Calculated properties

DFT (r2SCAN) predicts that neutral antisite Al on the Ga sublattice (AlGa) in GaAlO3 (R-3) (vs. pure elements, 40 atoms/cell) has a defect formation energy of -3.0 eV.